We ran HSE06-D3//r2SCAN+rVV10 on hexafluoroacetylacetone (enol) adsorbed on Ge(100)-(2×1), with one OH and one H on each dimer, and every OH on the same side of the row (coverage 0.78 per nm², reacted: C5H3O3F6 (with OH from the surface, on Ge)) (remark: not checked against measurements; other products may be lower) and found that its adsorption energy of the reacted state relative to the gas-phase molecule (negative if exothermic) is -0.91 eV. When hexafluoroacetylacetone (enol) adsorbed on hydroxylated monoclinic HfO2(-111), with 2.3 terminal OH, 2.3 bridging OH and 2.3 H2O per nm² (coverage 0.76 per nm², reacted: split into C5HO2F6 (on Hf) and H (on O), 1 O-H bond opened) is calculated with r2SCAN+rVV10 (remark: not checked against measurements; other products may be lower), the adsorption energy of the reacted state relative to the gas-phase molecule (negative if exothermic) is -1.66 eV. When hexafluoroacetylacetone (enol) adsorbed on bare wurtzite ZnO(10-10) (coverage 0.75 per nm², reacted: split into C5HO2F6 (on Zn) and H (on O), 1 O-H bond opened) is calculated with r2SCAN+rVV10 (remark: not checked against measurements; other products may be lower), the adsorption energy of the reacted state relative to the gas-phase molecule (negative if exothermic) is -2.64 eV. When HBr adsorbed on bare Si(111), with adatoms and rest atoms (2×2) (coverage 0.65 per nm², reacted: split into Br (on Si) and H (on Si), 1 Br-H bond opened) is calculated with ωB97M-V//r2SCAN+rVV10 (remark: the same calculation in r2SCAN+rVV10 missed its lab check; other products may be lower), the adsorption energy of the reacted state relative to the gas-phase molecule (negative if exothermic) is -2.90 eV.